According to r2SCAN, K2LiNbO4 in Amm2 has a hydrostatic charge constant (d$_h$) of 33.5 pC/N, a minimum principal strain per unit electric field along the polar axis of -10.6 pC/N, a largest shear component of the piezoelectric tensor d$_{ij}$ of 130.6 pC/N and a largest squared coupling factor of the thickness-shear mode of 62.0 %.